Computed values

β-Ni2As2O7 (C2/m) was studied in r²SCAN, where its calculated least direct gap equals 2.89 eV and its calculated band gap with spin-orbit coupling equals 2.77 eV.

hexagonal O8Ti3Zn2 (P6_3mc) was studied in r²SCAN, where its density equals 4.72 g/cm³, its energy above competing phases equals 42 meV/atom and its cohesive energy equals 5.84 eV/atom. Experiment gives ZnTi1.5O4 (alloy, spinel, Fd-3m) a density of 4.52 g/cm³ (X-ray density).